Within HSE, the (001) surface of ScAgTe2 (P-421m) (d_slab = 4.6 Å) is found to have a VBM depth below vacuum of 6.20 eV.
Within rVV10, a freestanding sheet of C3NH5Br (P-1) (thickness of 2 layers) is found to have a VBM depth below vacuum of 6.79 eV.
Within GGA-PBEsol, the (100) surface of Pd2TeSe2S (P21) (d_slab = 6.1 Å) is found to have a VBM depth below vacuum of 4.99 eV.
Within r²SCAN, the (010) surface of ordered CdS0.75Se0.25 (C2/m) (d_slab = 7.7 Å) is found to have a VBM depth below vacuum of 5.35 eV.